Computed values

Formula, Symmetry, System, Functional, Result
monoclinic Cd₄S₂SeTe, Cm, "(001) biaxial strain, ε = -3%", r²SCAN, electron effective mass m* 0.12 mₑ
orthorhombic InAl₂N₃, Cmc2₁, -, GGA-PBEsol, orientationally averaged effective hole mass (harmonic average) 0.563 mₑ
monoclinic Mo₂SSeTe₂, Cm, -, rVV10, a-axis length 27.72 Å; lattice constant b 3.439 Å; lattice constant c 5.938 Å; density 6.669 g/cm3; average distance from each atom to its closest neighbor 2.569 Å; conventional-cell β 100.9 deg
rhombohedral Li₂TaSbO₆, R3, -, MACE-MPA-0 (machine-learned potential), G_Hill 92.90 GPa; VRH-averaged elastic modulus E 222.7 GPa; elastic modulus C11 227.5 GPa; elastic modulus C12 39.40 GPa; elastic modulus C13 83.10 GPa; elastic modulus C33 253.6 GPa
CaAgNiP2, I-4m2, -, GGA-PBEsol, formation enthalpy -0.59 eV/atom
hexagonal Gd₂O₃, -, uniaxially strained by +2.4% along [0001], r²SCAN, largest local spin magnetic moment μ_spin 6.753 μ_B
W2Sn2Se3Te5, P3m1, -, LDA, "near-Fermi-level density of states (DOS, window half-width ≈ 0.4 eV) 0.397 states/eV per atom"
tetragonal InLiO, P4/mmm, "(001) biaxial strain, ε = +1%", GGA-PBEsol, softest optical mode frequency at q = 0 (negative if unstable) 74.81 1/cm